First-principles data

PBE+D3(BJ) gives NbW<sub>3</sub>Te<sub>8</sub> [Pm, No. 6] a mean separation ⟨d⟩ between tungsten and its 8 closest neighbors of 2.793 angstrom.